DFT results

At the LDA level, a 5-layer stack of WS2 in AbA CaC AbA BcB CbC stacking (sites lettered from the bottom, anions in capitals) (remark: not checked against measurements; the LDA lacks long-range dispersion) shows an interlayer binding energy per unit area per interface of 12.24 meV/Å^2.